Calculations on a Cr atom occupying a Ga lattice site in Ga3AlP4 (P-43m, cubic) (an ordered alloy) with DFT-HSE06 yield a nearest-neighbour distance d_NN of Cr (neighbour: P), charge +1 of 2.33 Å, a displacement of Cr from the lattice site in charge state +1 of 0.01 Å, a nearest-neighbour distance d_NN of Cr (neighbour: P), charge 0 of 2.36 Å, a displacement of Cr from the lattice site in charge state 0 of 0.12 Å, a nearest-neighbour distance d_NN of Cr (neighbour: P), charge -1 of 2.41 Å and a displacement of Cr from the lattice site in charge state -1 of 0.01 Å.